Within DFT-r2SCAN, orthorhombic La₂Fe₂Al [Cmmm, no. 65] is found to have a states at the Fermi level per eV per atom of its element (La 5d) of 0.55, a states at the Fermi level per eV per atom of its element (La 4f) of 0.081, a states at the Fermi level per eV per atom of its element (Fe 3d) of 0.53 and a states at the Fermi level per eV per atom of its element (Al 3p) of 0.54.
monoclinic Zr₈FeGa₂ [C2/m, no. 12] was studied in DFT-r2SCAN, where its states at the Fermi level per eV per atom of its element (Zr 4d) equals 0.86, its states at the Fermi level per eV per atom of its element (Fe 3d) equals 0.48, its states at the Fermi level per eV per atom of its element (Ga 4s) equals 0.012 and its states at the Fermi level per eV per atom of its element (Ga 4p) equals 0.26.
rhombohedral Sc₄RhAg₂In [R3̄m, no. 166] was studied in DFT-r2SCAN, where its states at the Fermi level per eV per atom of its element (Sc 3d) equals 0.84, its states at the Fermi level per eV per atom of its element (Rh 4d) equals 0.18, its states at the Fermi level per eV per atom of its element (Ag 4d) equals 0.074, its states at the Fermi level per eV per atom of its element (In 5s) equals 0.014 and its states at the Fermi level per eV per atom of its element (In 5p) equals 0.30.
tetragonal Y₄Au₅In [P4/mmm, no. 123] was studied in DFT-r2SCAN, where its states at the Fermi level per eV per atom of its element (Y 4d) equals 0.71, its states at the Fermi level per eV per atom of its element (Au 5d) equals 0.088, its states at the Fermi level per eV per atom of its element (In 5s) equals 0.094 and its states at the Fermi level per eV per atom of its element (In 5p) equals 0.61.
hexagonal CaCuAu [P6̄m2, no. 187] was studied in DFT-r2SCAN, where its states at the Fermi level per eV per atom of its element (Ca 3d) equals 0.28, its states at the Fermi level per eV per atom of its element (Cu 3d) equals 0.067 and its states at the Fermi level per eV per atom of its element (Au 5d) equals 0.048.
Within DFT-r2SCAN, cubic ZrNi₄Ir [F4̄3m, no. 216] is found to have a states at the Fermi level per eV per atom of its element (Zr 4d) of 0.33, a states at the Fermi level per eV per atom of its element (Ni 3d) of 0.63 and a states at the Fermi level per eV per atom of its element (Ir 5d) of 0.83.
tetragonal Rh₄Cu₃ [I4/mmm, no. 139] was studied in DFT-r2SCAN, where its states at the Fermi level per eV per atom of its element (Rh 4d) equals 1.56 and its states at the Fermi level per eV per atom of its element (Cu 3d) equals 0.27.
Within DFT-r2SCAN, Sr5In2 [Ibam] is found to have a states at the Fermi level per eV per atom of its element (Sr 4d) of 0.12, a states at the Fermi level per eV per atom of its element (In 5s) of 0.001 and a states at the Fermi level per eV per atom of its element (In 5p) of 0.36.